First-principles data

| Formula | Case | Functional | Remark | Result |
|---|---|---|---|---|
| benzene adsorbed on bare anatase TiO2(101) | coverage 0.86 per nm², intact | r2SCAN+rVV10 | - | deformation energy of the surface 0.06 eV; deformation energy of the adsorbate 0.01 eV; interaction energy of the deformed adsorbate and surface -0.68 eV; nonlocal dispersion term of the adsorption energy -0.33 eV |
| CF2 adsorbed on the hydroxylated monoclinic HfO2 (-111) surface (2.3 terminal OH/nm² and 2.3 bridging OH/nm²) | adsorbed as the whole molecule, 0.76 per square nanometre | r2SCAN+rVV10 | at best metastable, as a reacted form is lower in r2SCAN+rVV10; a bond of the surface opens | deformation energy of the surface 1.40 eV; deformation energy of the adsorbate 0.33 eV; interaction energy of the deformed adsorbate and surface -3.46 eV; nonlocal dispersion term of the adsorption energy -0.23 eV; zero-point energy change on adsorption 0.10 eV; highest harmonic wavenumber of the adsorbate 1108 cm-1 |
| Ti(OEt)4 adsorbed on hydroxylated α-Al2O3(0001), with 15.3 bridging OH per nm² | adsorbed as the whole molecule, 0.73 per square nanometre | r2SCAN+rVV10 | - | deformation energy of the surface 0.45 eV; deformation energy of the adsorbate 0.71 eV; interaction energy of the deformed adsorbate and surface -2.77 eV; nonlocal dispersion term of the adsorption energy -0.74 eV |
| 3-hexyne adsorbed on bare Ru(0001) | adsorbed as the whole molecule, 0.99 per square nanometre | r2SCAN+rVV10 | - | deformation energy of the surface 0.26 eV; deformation energy of the adsorbate 3.51 eV; interaction energy of the deformed adsorbate and surface -7.35 eV; nonlocal dispersion term of the adsorption energy -0.71 eV |
| SiH2 adsorbed on H-terminated Si(100)-(2×1) with one H per dimer atom | adsorbed as the whole molecule, 0.85 per square nanometre | r2SCAN+rVV10 | at best metastable, as a reacted form is lower in r2SCAN+rVV10 | deformation energy of the surface 0.36 eV; deformation energy of the adsorbate 0.02 eV; interaction energy of the deformed adsorbate and surface -1.60 eV; nonlocal dispersion term of the adsorption energy -0.17 eV; zero-point energy change on adsorption 0.12 eV; highest harmonic wavenumber of the adsorbate 2058 cm-1 |
| atomic H adsorbed on the clean TiN(100) surface | coverage of 0.86 nm⁻² | r2SCAN+rVV10 | - | deformation energy of the surface 0.42 eV; interaction energy of the deformed adsorbate and surface -2.67 eV; nonlocal dispersion term of the adsorption energy -0.02 eV; zero-point energy change on adsorption 0.16 eV; highest harmonic wavenumber of the adsorbate 1515 cm-1 |
| SiMe3(NHSiMe3) adsorbed on bare AlN(10-10) | adsorbed as the whole molecule, 0.59 per square nanometre | r2SCAN+rVV10 | at best metastable, as a reacted form is lower in r2SCAN+rVV10 | deformation energy of the surface 0.37 eV; deformation energy of the adsorbate 0.81 eV; interaction energy of the deformed adsorbate and surface -3.35 eV; nonlocal dispersion term of the adsorption energy -0.70 eV |
| MeCHO adsorbed on amorphous SiO2 with 4.1 Si-CH3 per nm² | adsorbed as the whole molecule, 0.69 per square nanometre | r2SCAN+rVV10 | one small patch, and a learned potential made the glass; at best metastable, as a reacted form is lower in r2SCAN+rVV10 | deformation energy of the surface 0.02 eV; deformation energy of the adsorbate 0.00 eV; interaction energy of the deformed adsorbate and surface -0.50 eV; nonlocal dispersion term of the adsorption energy -0.25 eV |
| WF6 adsorbed on amorphous Si3N4 with 4.3 NH2 and 4.3 NH per nm² | coverage 0.86 per nm², intact | r2SCAN+rVV10 | partly dissociated, with a bond stretched by over 18%; one small patch, and a learned potential made the glass; the surface is metastable, as it has a lower form | deformation energy of the surface 1.69 eV; deformation energy of the adsorbate 4.12 eV; interaction energy of the deformed adsorbate and surface -7.18 eV; nonlocal dispersion term of the adsorption energy -0.47 eV |
| atomic F adsorbed on bare Re(0001) | coverage 0.95 per nm² | r2SCAN+rVV10 | - | deformation energy of the surface 0.17 eV; interaction energy of the deformed adsorbate and surface -4.62 eV; nonlocal dispersion term of the adsorption energy -0.11 eV; zero-point energy change on adsorption 0.05 eV; highest harmonic wavenumber of the adsorbate 350 cm-1 |
| PH3 adsorbed on bare RuAl(110) | coverage 1.00 per nm², intact | r2SCAN+rVV10 | at best metastable, as a reacted form is lower in r2SCAN+rVV10 | deformation energy of the surface 0.05 eV; deformation energy of the adsorbate 0.02 eV; interaction energy of the deformed adsorbate and surface -1.97 eV; nonlocal dispersion term of the adsorption energy -0.20 eV; zero-point energy change on adsorption 0.09 eV; highest harmonic wavenumber of the adsorbate 2389 cm-1 |
| SiH3(NiPr2) on hydroxylated monoclinic ZrO2(-111) with 4.5 bridging OH per nm² | adsorbed as the whole molecule, 0.75 per square nanometre | r2SCAN+rVV10 | a bond of the surface opens | deformation energy of the surface 1.95 eV; deformation energy of the adsorbate 3.65 eV; interaction energy of the deformed adsorbate and surface -6.82 eV; nonlocal dispersion term of the adsorption energy -0.64 eV |
| OH adsorbed on a free monolayer of MoS2 | coverage 0.72 per nm², intact | r2SCAN+rVV10 | - | deformation energy of the surface 0.02 eV; deformation energy of the adsorbate 0.00 eV; interaction energy of the deformed adsorbate and surface -0.53 eV; nonlocal dispersion term of the adsorption energy -0.10 eV; zero-point energy change on adsorption 0.10 eV; highest harmonic wavenumber of the adsorbate 3717 cm-1 |
| C2H4 adsorbed on bare cubic TaN(100), distorted | coverage 0.65 per nm², intact | r2SCAN+rVV10 | the thin slab distorts; the surface is metastable, as it has a lower form | deformation energy of the surface 0.80 eV; deformation energy of the adsorbate 2.62 eV; interaction energy of the deformed adsorbate and surface -5.12 eV; nonlocal dispersion term of the adsorption energy -0.24 eV; zero-point energy change on adsorption 0.01 eV; highest harmonic wavenumber of the adsorbate 3022 cm-1 |